amorphous InGaZnO4, Zn atom (bonded to 5 O; 3.88 Å from the defect) at an O vacancy holding two H (charge +2; as one H on metal and a hydroxyl; the missing O was bonded to 2 In and 1 Ga; nearest metals Ga at 1.8 Å, In at 2.1 Å, In at 3.0 Å, Ga at 3.7 Å and Ga at 3.7 Å) by LAK on r2SCAN geometries (remark: such values missed their lab check; a learned potential made the glass) → C_Q (e²qQ/h) of ⁶⁷Zn 15.3 MHz